## the third intermediate in the aqueous cleavage of the Si-N bond of Si(NHSiH3)(NH2)2-NHSiH3 (a cluster model of silicon nitride) by water, 3 further explicit waters, in pure water, associative path; at this point: adduct
ωB97M-V/SMD//B3LYP-D4 results
Wiberg bond index of the Si–N bond to the leaving group: 0.34
central Si atomic charge (IAO): 1.72 e
net atomic charge of the leaving N from IAO population analysis: -0.94 e
Wiberg bond order of the new Si–O bond: 0.88

## S substituting for Co at the coincidence interface of Si-terminated CoSi2(111) with β-Si3N4(0001), interfacial solute density of one atom per 0.49 nm², 4:1 surface cells in coincidence at 0°, Si₃N₄ side strained by -1.2% and -1.2%
PBEsol results
remark: not checked against measurements; an idealized interface, with no sites tried inside the Si3N4
min E_seg vs. substitutional solute in bulk CoSi₂ (E_seg < 0: segregation favored): -0.71 eV

## WF₆(ads) on bare monoclinic-phase HfO₂(001), molecular adsorption, coverage 0.95 nm⁻²
r²SCAN+rVV10 results
remark: the surface is metastable, as it has a lower form; at best metastable, as a reacted form is lower in r2SCAN+rVV10; a bond of the surface opens
adsorbate charge state from Bader charge analysis (net charge, electron gain negative): -0.75 e
vacuum energy level shift on adsorption: 0.20 eV

## wurtzite-type ZnO with magnesium on 50% of the cation sites, filling adjoining basal planes sequentially, mechanically free, Zn₂₄Mg₂₄O₄₈ cell, homogeneous polarity inversion along the layered hexagonal pathway
PBEsol results
remark: not checked against measurements
ferroelectric switching energy barrier: 37.4 meV per formula unit
energy of the switched state referenced to the as-built state, dopants staying on the same sites: 0.0 meV per formula unit

## Ruddlesden-Popper Sr2TiO4, (001) film clamped to the lattice of LaNiO3, space group I4/mmm
DD-PBE0 on r²SCAN+rVV10 geometries results
remark: not checked against measurements
computed E_gap: 3.93 eV

## CH₃Cl adsorbed on the (111) facet of CoSi₂ with Si as the terminating layer
rev-vdW-DF2 results
change in zero-point vibrational energy (ZPVE) upon adsorption: 0.02 eV
sum of net atomic Bader charges over the adsorbate: 0.02 e
ΔWF on adsorption, 1.12 nm² per adsorbate: -0.41 eV
largest harmonic frequency of the adsorbed species: 3084 1/cm

## dissociation of adsorbed SiCl₃OH into adsorbed SiCl₃ and OH on Si-terminated hexagonal MoSi₂(101̄1)
harmonic transition-state theory on r²SCAN+rVV10//rev-vdW-DF2 results
remark: the same calculation in rev-vdW-DF2 missed its lab check on barriers
log₁₀ of the forward rate constant k_f (s⁻¹) at 200 °C: 4.1
log₁₀ of the forward rate constant k_f (s⁻¹) at 300 °C: 5.3
log₁₀ of the forward rate constant k_f (s⁻¹) at 400 °C: 6.2
log10 k_b (s⁻¹ per site, unit coverages) at 300 °C: 2.5
log10 of the reaction probability per gas-surface collision at 300 °C: -6.8

## R3m InGaZnO₄ with Nb substituted for 6.25% of the Ga atoms (7.7×10²⁰ cm⁻³), non-SOC calculation, crystal with distinct Ga and Zn layers, ordered array of charge-neutral dopants, local symmetry C_s, undoped lattice constants from r2SCAN
r2SCAN results
remark: not checked against measurements; another form is close in energy, and other methods may prefer it
mean energy of the second-lowest majority-spin Nb d level in the conduction band (above the valence band edge): 3.92 eV
bottom of the second-lowest majority-spin Nb d level in the conduction band (above the valence band edge): 3.59 eV
top of the second-lowest majority-spin Nb d level in the conduction band (above the valence band edge): 4.27 eV
filling of the second-lowest majority-spin Nb d level in the conduction band: 0.0 %
share on Nb of the second-lowest majority-spin Nb d level in the conduction band: 59 %

## bare Mo(110), reaction HCOOH → CHO2* + H* (by C-H scission), 1.12 nm² cell
optB88-vdW//r²SCAN+rVV10 results
remark: not checked against measurements
ΔE_r for forming the adsorbed products from the non-interacting reactants: -2.03 eV

## Mg substituting for one Co atom at a depth of 0.1 Å in Co/Si-terminated CoSi(100), optimized geometry has Mg off its nominal site
BEEF-vdW on rescaled rev-vdW-DF2 geometries results
remark: the same calculation in rev-vdW-DF2 missed its lab check on pure metals; the clean slab may be magnetic
incorporation energy of Mg in place of Co with respect to crystalline Mg and ferromagnetic crystalline Co: 0.32 eV

## h-BN-like Ga₀.₇₅Sc₀.₂₅N with 12.5% Y substitution on the cation sublattice, layers constrained to be planar, no applied stress, one SQS realization with cell contents Ga₃₀Sc₁₂Y₆N₄₈
r²SCAN+rVV10 results
remark: not checked against measurements
energy difference from the wurtzite phase, E − E_wurtzite: 188.4 meV per formula unit

## silanol-terminated SiO₂ (α-cristobalite, (101) face) with 4.9 single ≡Si–OH sites per nm², C atom (in a molecule with no bond to the surface; bonded to 3 H and C) of intact adsorbed BuOH, surface concentration Γ = 0.61 nm⁻²
r²SCAN ΔSCF on r²SCAN+rVV10 geometries results
remark: not checked against measurements
core-level C 1s binding-energy shift (relative to C bonded to 3 H and C in gaseous BuOH): -0.15 eV
initial-state part of the C 1s shift (relative to C bonded to 3 H and C in gaseous BuOH): 0.47 eV
final-state (screening) part of the C 1s shift (relative to C bonded to 3 H and C in gaseous BuOH): -0.62 eV

## bare NiAl(110), surface Al atom (bonded to 6 Ni and 2 Al, and to F of the adsorbate; 0.3 Å above the adsorbate-free surface's top heavy atom) beside reacted hexafluorobutadiene (split into 2 × F (on Al) and C4F4 (on Al and Ni)), coverage 1.08 per nm²
r²SCAN ΔSCF on r²SCAN+rVV10 geometries results
remark: its lab check passed, but had no case like this; its calibration, in a metal, may not carry over; other products may be lower
Al 2p3/2 core-level binding energy (CLBE, Fermi-level reference, aligned to one measured peak): 72.60 eV

## an isolated pair of neutral Ag and In atoms, lowest electronic state found, spin-unrestricted
scalar-relativistic r²SCAN results
difference between the numbers of majority- and minority-spin electrons at 1.5 Å: 2
difference between the numbers of majority- and minority-spin electrons at 1.6 Å: 0.00
difference between the numbers of majority- and minority-spin electrons at 1.8 Å: 0.00
difference between the numbers of majority- and minority-spin electrons at 2 Å: 0.00
difference between the numbers of majority- and minority-spin electrons at 2.2 Å: 0.00
difference between the numbers of majority- and minority-spin electrons at 2.4 Å: 0.00

## gas-phase dissociation InMe3(NH3) → InMe3 + NH3
ωB97M-V//ωB97X-D3(BJ) results
remark: not checked against measurements
bond dissociation energy D_0: 0.63 eV

## gas-phase reaction Ga(OMe) → Ga + OMe
a collision-limit estimate on ωB97M-V//PBE0-D3(BJ) results
remark: not checked against measurements
upper limit of log10 k∞ (k∞ in s⁻¹) at 200 °C: -27.3
upper limit of log10 k∞ (k∞ in s⁻¹) at 300 °C: -19.7
upper limit of log10 k∞ (k∞ in s⁻¹) at 400 °C: -14.4